Computed values

At the r2SCAN level, Na2Mg2FeH8 (space group Pbam) shows a mean atoms-in-molecules (AIM) basin volume for Na of 9.2 Å^3, a mean atoms-in-molecules (AIM) basin volume for Mg of 5.7 Å^3, a mean atoms-in-molecules (AIM) basin volume for Fe of 11.8 Å^3 and a mean atoms-in-molecules (AIM) basin volume for H of 10.6 Å^3.
According to r2SCAN, Dy3Os (space group #62) has a mean atoms-in-molecules (AIM) basin volume for Dy of 22.8 Å^3 and a mean atoms-in-molecules (AIM) basin volume for Os of 36.4 Å^3.
At the r2SCAN level, Ba4SrPd2 (space group Ima2) shows a mean atoms-in-molecules (AIM) basin volume for Ba of 42.9 Å^3, a mean atoms-in-molecules (AIM) basin volume for Sr of 53.2 Å^3 and a mean atoms-in-molecules (AIM) basin volume for Pd of 46.6 Å^3.
At the r2SCAN+rVV10 level, C4H4N4O (space group #14) shows a mean atoms-in-molecules (AIM) basin volume for C of 8.6 Å^3, a mean atoms-in-molecules (AIM) basin volume for H of 5.1 Å^3, a mean atoms-in-molecules (AIM) basin volume for O of 16.3 Å^3 and a mean atoms-in-molecules (AIM) basin volume for N of 15.9 Å^3.
At the r2SCAN+U level, ZnNiSiO4 (space group Cmcm) shows a mean atoms-in-molecules (AIM) basin volume for Zn of 9.8 Å^3, a mean atoms-in-molecules (AIM) basin volume for Ni of 8.8 Å^3, a mean atoms-in-molecules (AIM) basin volume for Si of 2.8 Å^3 and a mean atoms-in-molecules (AIM) basin volume for O of 12.4 Å^3.
According to r2SCAN+rVV10, GdZnInSe3 (space group #63) has a mean atoms-in-molecules (AIM) basin volume for Gd of 17.1 Å^3, a mean atoms-in-molecules (AIM) basin volume for Zn of 13.9 Å^3, a mean atoms-in-molecules (AIM) basin volume for In of 28.6 Å^3 and a mean atoms-in-molecules (AIM) basin volume for Se of 33.2 Å^3.
According to r2SCAN, BaCu2S2 (space group P-3m1) has a mean atoms-in-molecules (AIM) basin volume for Ba of 24.9 Å^3, a mean atoms-in-molecules (AIM) basin volume for Cu of 14.1 Å^3 and a mean atoms-in-molecules (AIM) basin volume for S of 23.7 Å^3.
According to r2SCAN, SrNb5O13 (space group #57) has a mean atoms-in-molecules (AIM) basin volume for Sr of 18.9 Å^3, a mean atoms-in-molecules (AIM) basin volume for Nb of 9.3 Å^3 and a mean atoms-in-molecules (AIM) basin volume for O of 14.0 Å^3.
At the r2SCAN level, Nb4Mn2Si5 (space group #72) shows a mean atoms-in-molecules (AIM) basin volume for Nb of 14.2 Å^3, a mean atoms-in-molecules (AIM) basin volume for Mn of 11.3 Å^3 and a mean atoms-in-molecules (AIM) basin volume for Si of 16.0 Å^3.
At the r2SCAN+rVV10 level, BaAuBi2 (space group #63) shows a mean atoms-in-molecules (AIM) basin volume for Ba of 29.9 Å^3, a mean atoms-in-molecules (AIM) basin volume for Au of 28.7 Å^3 and a mean atoms-in-molecules (AIM) basin volume for Bi of 35.3 Å^3.
According to r2SCAN, Ba6RhPtAu (space group #163) has a mean atoms-in-molecules (AIM) basin volume for Ba of 42.3 Å^3, a mean atoms-in-molecules (AIM) basin volume for Rh of 44.1 Å^3, a mean atoms-in-molecules (AIM) basin volume for Pt of 44.7 Å^3 and a mean atoms-in-molecules (AIM) basin volume for Au of 53.3 Å^3.
According to r2SCAN, YPd3As2 (space group #12) has a mean atoms-in-molecules (AIM) basin volume for Y of 15.7 Å^3, a mean atoms-in-molecules (AIM) basin volume for Pd of 17.8 Å^3 and a mean atoms-in-molecules (AIM) basin volume for As of 18.7 Å^3.
According to r2SCAN, Mn3GeN (space group #63) has a mean atoms-in-molecules (AIM) basin volume for Mn of 11.3 Å^3, a mean atoms-in-molecules (AIM) basin volume for Ge of 19.6 Å^3 and a mean atoms-in-molecules (AIM) basin volume for N of 10.8 Å^3.
At the r2SCAN level, LiSr2PtN2 (space group #47) shows a mean atoms-in-molecules (AIM) basin volume for Li of 4.1 Å^3, a mean atoms-in-molecules (AIM) basin volume for Sr of 19.1 Å^3, a mean atoms-in-molecules (AIM) basin volume for Pt of 29.1 Å^3 and a mean atoms-in-molecules (AIM) basin volume for N of 20.2 Å^3.
According to r2SCAN, ErNi2Ge2 (space group I4/mmm) has a mean atoms-in-molecules (AIM) basin volume for Er of 15.6 Å^3, a mean atoms-in-molecules (AIM) basin volume for Ni of 13.6 Å^3 and a mean atoms-in-molecules (AIM) basin volume for Ge of 17.6 Å^3.
At the r2SCAN+U level, Ti6O11 (space group #2) shows a mean atoms-in-molecules (AIM) basin volume for Ti of 7.4 Å^3 and a mean atoms-in-molecules (AIM) basin volume for O of 13.8 Å^3.
According to r2SCAN, Gd3CuSnS7 (space group P63) has a mean atoms-in-molecules (AIM) basin volume for Gd of 16.8 Å^3, a mean atoms-in-molecules (AIM) basin volume for Cu of 13.6 Å^3, a mean atoms-in-molecules (AIM) basin volume for Sn of 16.3 Å^3 and a mean atoms-in-molecules (AIM) basin volume for S of 25.9 Å^3.
At the r2SCAN level, AcV3O9 (space group C2221) shows a mean atoms-in-molecules (AIM) basin volume for Ac of 22.3 Å^3, a mean atoms-in-molecules (AIM) basin volume for V of 7.7 Å^3 and a mean atoms-in-molecules (AIM) basin volume for O of 18.6 Å^3.
According to r2SCAN, Cr2S3 (space group P-31c) has a mean atoms-in-molecules (AIM) basin volume for Cr of 9.5 Å^3 and a mean atoms-in-molecules (AIM) basin volume for S of 22.5 Å^3.
According to r2SCAN+rVV10, C15H13ClN2O2S (space group P-1) has a mean atoms-in-molecules (AIM) basin volume for C of 9.9 Å^3, a mean atoms-in-molecules (AIM) basin volume for H of 5.8 Å^3, a mean atoms-in-molecules (AIM) basin volume for O of 15.3 Å^3, a mean atoms-in-molecules (AIM) basin volume for N of 12.9 Å^3, a mean atoms-in-molecules (AIM) basin volume for S of 31.9 Å^3 and a mean atoms-in-molecules (AIM) basin volume for Cl of 28.7 Å^3.
According to r2SCAN+rVV10, CrTe2I (space group #12) has a mean atoms-in-molecules (AIM) basin volume for Cr of 12.3 Å^3, a mean atoms-in-molecules (AIM) basin volume for Te of 35.9 Å^3 and a mean atoms-in-molecules (AIM) basin volume for I of 41.0 Å^3.
At the r2SCAN level, Sc11Ir4Ga9 (space group #65) shows a mean atoms-in-molecules (AIM) basin volume for Sc of 11.5 Å^3, a mean atoms-in-molecules (AIM) basin volume for Ir of 24.8 Å^3 and a mean atoms-in-molecules (AIM) basin volume for Ga of 23.7 Å^3.
According to r2SCAN, V5Al2 (space group #12) has a mean atoms-in-molecules (AIM) basin volume for V of 13.8 Å^3 and a mean atoms-in-molecules (AIM) basin volume for Al of 14.9 Å^3.
According to r2SCAN, MgIrZnSi (space group P-6m2) has a mean atoms-in-molecules (AIM) basin volume for Mg of 5.5 Å^3, a mean atoms-in-molecules (AIM) basin volume for Ir of 27.8 Å^3, a mean atoms-in-molecules (AIM) basin volume for Zn of 15.1 Å^3 and a mean atoms-in-molecules (AIM) basin volume for Si of 13.7 Å^3.
According to r2SCAN, MnFeIr6 (space group #123) has a mean atoms-in-molecules (AIM) basin volume for Mn of 8.9 Å^3, a mean atoms-in-molecules (AIM) basin volume for Fe of 9.0 Å^3 and a mean atoms-in-molecules (AIM) basin volume for Ir of 15.5 Å^3.
According to r2SCAN, LaIrPtSn2 (space group #129) has a mean atoms-in-molecules (AIM) basin volume for La of 22.6 Å^3, a mean atoms-in-molecules (AIM) basin volume for Ir of 26.5 Å^3, a mean atoms-in-molecules (AIM) basin volume for Pt of 24.4 Å^3 and a mean atoms-in-molecules (AIM) basin volume for Sn of 19.4 Å^3.
At the r2SCAN level, La5AgAl4 (space group #123) shows a mean atoms-in-molecules (AIM) basin volume for La of 25.5 Å^3, a mean atoms-in-molecules (AIM) basin volume for Ag of 30.3 Å^3 and a mean atoms-in-molecules (AIM) basin volume for Al of 29.9 Å^3.
At the r2SCAN level, LiCe2AgO2Te2 (space group #115) shows a mean atoms-in-molecules (AIM) basin volume for Li of 3.8 Å^3, a mean atoms-in-molecules (AIM) basin volume for Ag of 23.6 Å^3, a mean atoms-in-molecules (AIM) basin volume for Ce of 19.7 Å^3, a mean atoms-in-molecules (AIM) basin volume for O of 13.5 Å^3 and a mean atoms-in-molecules (AIM) basin volume for Te of 39.3 Å^3.
According to r2SCAN+U, CeCmCl5 (space group #11) has a mean atoms-in-molecules (AIM) basin volume for Ce of 21.5 Å^3, an average Bader volume of Cm of 20.6 Å^3 and a mean atoms-in-molecules (AIM) basin volume for Cl of 28.8 Å^3.
At the r2SCAN level, Ta4ZnB (space group P4/mcc) shows a mean atoms-in-molecules (AIM) basin volume for Ta of 16.0 Å^3, a mean atoms-in-molecules (AIM) basin volume for Zn of 15.0 Å^3 and a mean atoms-in-molecules (AIM) basin volume for B of 11.2 Å^3.
According to r2SCAN+rVV10, SiSe2 (space group #14) has a mean atoms-in-molecules (AIM) basin volume for Si of 8.5 Å^3 and a mean atoms-in-molecules (AIM) basin volume for Se of 35.6 Å^3.
At the r2SCAN level, Ca3MgCu2 (space group #12) shows a mean atoms-in-molecules (AIM) basin volume for Ca of 23.2 Å^3, a mean atoms-in-molecules (AIM) basin volume for Mg of 21.5 Å^3 and a mean atoms-in-molecules (AIM) basin volume for Cu of 38.9 Å^3.